We ran r2SCAN+SOC on TiMo4Cr (C2/m, No. 12) and found that its magnetocrystalline anisotropy constant is 0.026 MJ/m³ and its anisotropy energy E_ani is 0.015 meV per magnetic atom.

When holmium gallium garnet (Ho3Ga5O12) (absolute temperature 600 K) is calculated with r2SCAN, the phonon thermal conductivity is 3.5 W/mK, the phonon thermal conductivity κph in grains of size 100 nm is 2.4 W/mK and the lattice contribution to the thermal diffusivity is 1.1 mm²/s.

When LuSi/GaN(0001) is calculated with r2SCAN, the interfacial energy σ is 0.48 J/m^2.

When CsPu3O9 (Cmmm, No. 65) is calculated with r2SCAN, the net spin moment is 0.00 μB per atom.

When Sc2GeN (R-3m, No. 166) is calculated with r2SCAN, the light transmittance τv of a 10 nm layer is 29 %.

We ran r2SCAN+rVV10 with HSE06 band edges on the orthorhombic BaGeO3(001)/tetragonal CdSnAs2(110) interface (remark: this method missed its lab check) and found that its CBO (BaGeO3 relative to CdSnAs2) is 2.18 eV.

We ran r2SCAN on Ba3Au2Al2 (Immm, No. 71) and found that its principal EFG component Vzz at the Au site is -32.5 ×10²¹ V/m², its Au-site field-gradient asymmetry parameter is 0.38, its Au quadrupolar coupling magnitude is 429 MHz and its Au NQR frequency ν_NQR (highest line) is 220 MHz.

We ran DD-RSH-CAM on the Vac(S) defect in Ca2Sb2S5 (P2_1/c, No. 14) (Wyck. 4e, frac. coords [0.5, 0.01, 0.65]) (remark: further charges may be stable) and found that its (0/+2) CTL above the VBM is 0.92 eV and its (0/+2) CTL below the CBM is 1.47 eV.

We ran r2SCAN+SOC on VPd9Sn2 (P4/mmm, No. 123) and found that its magnetocrystalline anisotropy constant is -0.11 MJ/m³ and its anisotropy energy E_ani is -0.12 meV per magnetic atom.

When Rb2O2H2SeCl4 (Cmc2_1, No. 36) is calculated with r2SCAN, the upper bound on the polarization switching barrier is 139 meV atom⁻¹, the potential-well depth of the polar phase (upper limit) is 139 meV atom⁻¹ and the ideal polarisation reversal field (upper limit) is 235 MV/cm.

We ran r2SCAN on TaCoRuIr (Pmmm, No. 47) and found that its Ru-site field-gradient asymmetry parameter is 0.25.

When the Nb(Ti) defect in K2TiO3 (Cmcm, No. 63) is calculated with r2SCAN with HSE06 band edges (remark: further charges may be stable), the (0/+1) CTL above the VBM is 4.16 eV and the (0/+1) CTL below the CBM is 1.03 eV.

We ran r2SCAN+rVV10 on K2AuVS4 (Fddd) and found that its principal EFG component Vzz at the Au site is -15.5 ×10²¹ V/m² and its Au-site field-gradient asymmetry parameter is 0.15.

We ran r2SCAN+rVV10 on cubic PtAl(100) deposited on cubic Sc4C3(100) and found that its interface dipole is 1.89 eV.

When half-Heusler YNiSb is calculated with GW (G0W0 from r2SCAN), the theoretical minimum direct energy gap is 1.42 eV, the theoretical energy gap including spin-orbit interaction is 0.53 eV and the theoretical spin-orbit-corrected direct band-gap energy is 1.28 eV.

When Mn5C2 (C2/c, No. 15) is calculated with r2SCAN, the paramagnetic Curie temperature θp is -649 K.

We ran r2SCAN shifted to the HSE06 gap on Sc2(CN2)3 (C2/m, No. 12) and found that its direct absorption onset at α = 10 μm⁻¹ is 4.34 eV.

We ran r2SCAN on Ir-193 Mossbauer data on La2IrPd3In2 (P3m1, No. 156) and found that its Ir quadrupole splitting is 2.02 mm/s, its principal EFG component Vzz at the Ir site is 13.1 ×10²¹ V/m² and its Ir-site field-gradient asymmetry parameter is 0.00.

We ran r2SCAN on Pt2AlSn (P21/m) and found that its principal EFG component Vzz at the Pt site is -24.1 ×10²¹ V/m² and its Pt-site field-gradient asymmetry parameter is 0.21.

We ran r2SCAN on V5Mo2Al2 (P-1) and found that its 14 component of the elastic stiffness tensor in Voigt notation is 2.7 GPa and its 16 component of the elastic stiffness tensor in Voigt notation is 2.4 GPa.

We ran r2SCAN+SOC on BaZrN2 (P4/nmm) and found that its intrinsic thermopower at 600 K is -480 μV/K.

We ran r2SCAN on CuRhF6 (R-3, No. 148) (absolute temperature 600 K) and found that its cubic-to-harmonic force ratio in percent at classical thermal displacements is 25, its Γ_4ph as a percentage of Γ_total for heat-carrying phonons is 12 and its 100 × κC/(κP + κC) is 11.

We ran r2SCAN+SOC on SnTcF6 (R-3, No. 148) and found that its magnetocrystalline anisotropy constant is -0.33 MJ/m³ and its anisotropy energy E_ani is -0.27 meV per magnetic atom.

When Ca2IrO4 (Pbca) is calculated with r2SCAN shifted to the HSE06 gap, the α_direct at λ = 589 nm is 48 per μm.

When the Mn(Sn) defect in chalcopyrite-type ZnSnP2 (at the defect's most favorable μ limit) is calculated with r2SCAN with HSE06 band edges, the formation energy at the VBM for charge state +1 is 1.46 eV and the formation energy at the VBM for charge state 0 is 1.49 eV.

When Cs2HgI2Br2 (P2_1/m, No. 11) is calculated with r2SCAN+rVV10, the principal EFG component Vzz at the Hg site is -10.1 ×10²¹ V/m², the Hg-site field-gradient asymmetry parameter is 0.63, the Hg quadrupolar coupling magnitude is 94.4 MHz and the Hg NQR frequency ν_NQR (highest line) is 50.2 MHz.

When RbHB2P2O9 (P2_1/c, No. 14) (absolute temperature 300 K) is calculated with r2SCAN, the heat-capacity-weighted phonon–phonon linewidth in per cent of frequency is 2.2.

We ran r2SCAN+rVV10 shifted to the HSE06 gap on CsAgPdCl6 (P312) and found that its refractive index at a wavelength of 589 nm is 1.14.

When CrRu4Al3 (P4/mmm, No. 123) is calculated with r2SCAN+SOC, the magnetocrystalline anisotropy constant is 1.36 MJ/m³ and the anisotropy energy E_ani is 0.90 meV per magnetic atom.

We ran HSE06 on Ba2YPtO6 (Fm-3m, No. 225) and found that its max. abs. magnetic moment per Pt atom (within atomic spheres) is 0.44 μB.

We ran r2SCAN on the 193Ir Mössbauer spectrum of La4IrGe3 (Pmm2) and found that its Ir quadrupole splitting is -3.34 mm/s, its principal EFG component Vzz at the Ir site is -19.0 ×10²¹ V/m² and its Ir-site field-gradient asymmetry parameter is 0.95.

We ran r2SCAN on Ca8AgZn2 (C2/m, No. 12) and found that its plasma frequency is 1.95 eV, its root-mean-square Fermi velocity is 2.40 ×10⁵ m/s, its bulk resistivity × electron mean free path is 33.6 ×10⁻¹⁶ Ω m², its lowest plasma frequency ωp is 1.66 eV, its maximum plasma frequency is 2.13 eV and its ρλ product along the best axis is 28.6 ×10⁻¹⁶ Ω m².